Relaxed structures from a DFT study of the gas-phase protolysis SiH(N(CH3)2)3 + PH3 → CH3N(CH3)SiH(PH2)N(CH3)CH3 + HN(CH3)2

They can include metastable forms and fragments. Learned potentials proposed many of the starting structures.

A free molecule (4 C, 15 H, 2 N, 1 P and 1 Si atoms, singlet), relaxed in ωB97X-D3(BJ):
23
pbc="F F F"
C 0.72 -0.981 -2.44
H 0.157 -1.925 -2.396
H 0.34 -0.395 -3.3
H 1.778 -1.228 -2.648
N 0.599 -0.264 -1.187
C 1.338 0.984 -1.154
H 1.208 1.473 -0.177
H 1.005 1.69 -1.94
H 2.418 0.803 -1.302
Si -0.763 -0.483 -0.164
H -1.189 -1.89 -0.427
P -2.564 0.795 -0.614
H -1.806 1.993 -0.717
H -2.481 0.498 -2
N -0.285 -0.132 1.443
C 0.927 -0.724 1.981
H 1.544 0.039 2.493
H 1.531 -1.157 1.171
H 0.705 -1.523 2.715
C -1.123 0.479 2.455
H -0.578 1.283 2.983
H -1.453 -0.255 3.216
H -2.025 0.92 2.008
